Simulation summary

crystal; space group; theory; result
Mn5As; Cmmm, orthorhombic; DFT (r2SCAN); "mean Bader charge on manganese atoms 0.23 e; mean Bader charge on arsenic atoms -1.14 e"
Y2PtSi; Amm2, orthorhombic; DFT (r2SCAN); "4d orbital population per Y atom (occupied states) 2.0; occupied Y 4d band center relative to the Fermi level -2.21 eV; 5d orbital population per Pt atom (occupied states) 9.0; occupied Pt 5d band center relative to the Fermi level -3.52 eV; 3p orbital population per Si atom (occupied states) 3.2; occupied Si 3p band center relative to the Fermi level -2.26 eV"
V2O2F3; Cc, monoclinic; r²SCAN+U; "mean Bader charge on vanadium atoms 2.17 e; mean Bader charge on oxygen atoms -1.10 e; mean Bader charge on fluorine atoms -0.71 e"
Mg3Ga4Al; Pmma, orthorhombic; DFT (r2SCAN); "shear modulus μ 15.7 GPa; modulus of elasticity in tension 43.1 GPa; Poisson coefficient 0.37; ρ_calc 4.35 g/cm³; bulk modulus 56.5 GPa; universal anisotropy 0.14"